formula	symmetry	system	functional	remark	formation energy [eV]
Ca2TiRh4As3 (calcium titanium rhodium arsenide)	P-4m2, #115	Rh_As^{0} center (5-fold site), 30-atom cell, from the pure elements	r2SCAN+SOC	doubtful: it includes the strain energy of another functional's geometry	2.6
HfNi11P (hafnium nickel phosphide)	C2/m, #12	V_Ni^{0} center (next to 1 Hf, 12 Ni and 1 P), 26-atom cell, from the pure elements	HSE06	doubtful: it includes the strain energy of another functional's geometry	0.9
Hf4ZnGaN2	P-6m2	neutral Zn vacancy, 32-atom cell, from the pure elements	r²SCAN	-	2.5
NiNbGe2	P4/nmm	neutral Ni interstitial, 32-atom cell, from the pure elements	HSE06	doubtful: it includes the strain energy of another functional's geometry	0.8
Ca4SnP (calcium tin phosphide)	P4/mmm, #123	V_Sn^{0} center, 24-atom cell, from the pure elements	PET-OMAD-S (machine-learned potential)	-	2.8
Rb5RhSeO2	P4/mmm	neutral Rb vacancy (13-fold site), 36-atom cell, from the pure elements	PBEsol	-	1.4
Y2PtNiC (yttrium platinum nickel carbide)	P4/mmm, #123	V_Ni^{0} center, 30-atom cell, from the pure elements	r²SCAN	-	3.1
CdSnBi2 intermetallic	I-42d, #122	V_Sn^{0} center, 32-atom cell, from the pure elements	LDA	doubtful: it includes the strain energy of another functional's geometry	2.0
MgCd2Zn4O7 (magnesium cadmium zinc oxide)	Cm, #8	V_O^{0} center (site 4 of 7), 42-atom cell, from the pure elements	r2SCAN+D3(BJ)	-	4.4
InAl3N3P	Pm, #6	V_P^{0} center, 32-atom cell, from the pure elements	WC	doubtful: it includes the strain energy of another functional's geometry	2.6
VWIr2 intermetallic	P4/mmm, #123	H_i^{0} center, 32-atom cell, from the pure elements	SevenNet-0 (machine-learned potential)	-	0.1
Hf2Co12Si7 (hafnium cobalt silicide)	P-6, #174	V_Hf^{0} center (18-fold site), 42-atom cell, from the pure elements	optPBE-vdW	doubtful: it includes the strain energy of another functional's geometry	4.0
TaW3S5Se3	Cm, #8	V_S^{0} center (site 5 of 5), 24-atom cell, from the pure elements	r2SCAN+SOC	doubtful: it includes the strain energy of another functional's geometry	3.4
ScAgPtO4	Imma	neutral Ag vacancy, 28-atom cell, from the pure elements	LDA	doubtful: it includes the strain energy of another functional's geometry	1.1
Si2CGe	Pmm2, #25	V_Si^{0} center (site 5 of 6), 48-atom cell, from the pure elements	PET-OMAD-S (machine-learned potential)	-	-0.6
Cu2Sb2Se5	-	neutral Se-on-Cu antisite in a sheet, 36-atom cell, from the pure elements	HSE06	doubtful: it includes the strain energy of another functional's geometry	0.4
MgPd4Zn2Ga intermetallic	P4/mmm, #123	V_Ga^{0} center, 32-atom cell, from the pure elements	r2SCAN+SOC	-	1.5
SrPt3 intermetallic	R-3m, #166	V_Sr^{0} center (20-fold site), 36-atom cell, Pt-rich	r2SCAN-L	doubtful: it includes the strain energy of another functional's geometry	1.1
La5Pb3Se	P63/mcm	neutral Pb vacancy, 36-atom cell, from the pure elements	HSE06	doubtful: it includes the strain energy of another functional's geometry	3.3
elpasolite Rb2NaVF6	-	v_Rb^{0} center, 30-atom cell, from the pure elements	r²SCAN	doubtful: it includes the strain energy of another functional's geometry	2.9
PtPd3Cu3 intermetallic	R-3, #148	V_Pd^{0} center, 28-atom cell, from the pure elements	r²SCAN	-	1.3
Au2CuSn3 intermetallic	P312, #149	Cu_Au^{0} center (next to 2 Cu and 6 Sn), 36-atom cell, from the pure elements	vdW-DF	doubtful: it includes the strain energy of another functional's geometry	-0.3
1:2 ordered perovskite barium cobalt tantalate	-	Co_Ta^{0} center, 30-atom cell, from the pure elements	PBEsol	-	7.8
Mo6PtAl intermetallic	P-4m2, #115	O_i^{0} center, 32-atom cell, from the pure elements	r²SCAN	-	0.1